Calculated properties

Calculations on SrCaIr4 (F-43m) with DFT (r2SCAN) yield a mean Bader basin volume (Sr) of 15.6 Å³, a mean Bader basin volume (Ca) of 12.3 Å³ and a mean Bader basin volume (Ir) of 20.7 Å³.
Calculations on K<sub>2</sub>Pt(CO<sub>3</sub>)<sub>2</sub> (C2/m, no. 12) with DFT (r2SCAN) yield a mean Bader basin volume (K) of 19.5 Å³, a mean Bader basin volume (Pt) of 21.7 Å³, a mean Bader basin volume (C) of 3.0 Å³ and a mean Bader basin volume (O) of 14.8 Å³.
With r2SCAN+U, we obtain for Bi<sub>3</sub>Mn<sub>2</sub>O<sub>7</sub> (Cm, no. 8) a mean Bader basin volume (Bi) of 20.3 Å³, a mean Bader basin volume (Mn) of 9.1 Å³ and a mean Bader basin volume (O) of 13.1 Å³.
With DFT (r2SCAN), we obtain for Ba<sub>3</sub>Zn<sub>2</sub>In<sub>2</sub> (C2/m, no. 12) a mean Bader basin volume (Ba) of 32.9 Å³, a mean Bader basin volume (Zn) of 28.6 Å³ and a mean Bader basin volume (In) of 45.5 Å³.
With DFT (r2SCAN), we obtain for Sc<sub>2</sub>MgRh<sub>3</sub> (P-3m1, no. 164) a mean Bader basin volume (Sc) of 9.9 Å³, a mean Bader basin volume (Mg) of 5.3 Å³ and a mean Bader basin volume (Rh) of 23.4 Å³.
Calculations on Ti3TaC2N2 (R-3m) with DFT (r2SCAN) yield a mean Bader basin volume (Ti) of 7.8 Å³, a mean Bader basin volume (Ta) of 10.4 Å³, a mean Bader basin volume (C) of 11.7 Å³ and a mean Bader basin volume (N) of 11.7 Å³.
With DFT (r2SCAN), we obtain for W<sub>2</sub>Fe<sub>3</sub>Ir<sub>4</sub> (C2/m, no. 12) a mean Bader basin volume (W) of 13.3 Å³, a mean Bader basin volume (Fe) of 10.2 Å³ and a mean Bader basin volume (Ir) of 16.9 Å³.
With r2SCAN+U, we obtain for Cu<sub>3</sub>Mn<sub>4</sub>ThO<sub>12</sub> (Im-3, no. 204) a mean Bader basin volume (Cu) of 9.8 Å³, a mean Bader basin volume (Mn) of 7.0 Å³, a mean Bader basin volume (Th) of 15.3 Å³ and a mean Bader basin volume (O) of 10.6 Å³.
With DFT (r2SCAN), we obtain for CaGe (Cmcm, no. 63) a mean Bader basin volume (Ca) of 15.3 Å³ and a mean Bader basin volume (Ge) of 34.0 Å³.
Calculations on RhZnIn (Cmcm) with DFT (r2SCAN) yield a mean Bader basin volume (Rh) of 18.9 Å³, a mean Bader basin volume (Zn) of 12.8 Å³ and a mean Bader basin volume (In) of 18.3 Å³.
Calculations on Rh<sub>2</sub>Ti<sub>4</sub>S<sub>9</sub> (P-3c1, no. 165) with DFT (r2SCAN) yield a mean Bader basin volume (Rh) of 14.3 Å³, a mean Bader basin volume (Ti) of 9.1 Å³ and a mean Bader basin volume (S) of 21.6 Å³.
With DFT (r2SCAN), we obtain for Mn<sub>5</sub>Ga<sub>3</sub>Ge<sub>2</sub> (Cmcm, no. 63) a mean Bader basin volume (Mn) of 12.5 Å³, a mean Bader basin volume (Ga) of 17.3 Å³ and a mean Bader basin volume (Ge) of 19.2 Å³.
Calculations on KCdICl<sub>2</sub> (Cmcm, no. 63) with r2SCAN+rVV10 yield a mean Bader basin volume (K) of 21.3 Å³, a mean Bader basin volume (Cd) of 18.2 Å³, a mean Bader basin volume (I) of 45.9 Å³ and a mean Bader basin volume (Cl) of 33.0 Å³.
With r2SCAN+rVV10, we obtain for KNaPaCl<sub>6</sub> (P-31c, no. 163) a mean Bader basin volume (K) of 21.7 Å³, a mean Bader basin volume (Na) of 9.1 Å³, a mean Bader basin volume (Pa) of 19.6 Å³ and a mean Bader basin volume (Cl) of 36.8 Å³.
Calculations on CaNiAsH<sub>2</sub> (P6<sub>3</sub>/mmc, no. 194) with DFT (r2SCAN) yield a mean Bader basin volume (Ca) of 12.4 Å³, a mean Bader basin volume (Ni) of 12.9 Å³, a mean Bader basin volume (As) of 22.5 Å³ and a mean Bader basin volume (H) of 6.0 Å³.
With DFT (r2SCAN), we obtain for CaPd<sub>3</sub>Bi (Imma, no. 74) a mean Bader basin volume (Ca) of 13.9 Å³, a mean Bader basin volume (Pd) of 20.8 Å³ and a mean Bader basin volume (Bi) of 26.3 Å³.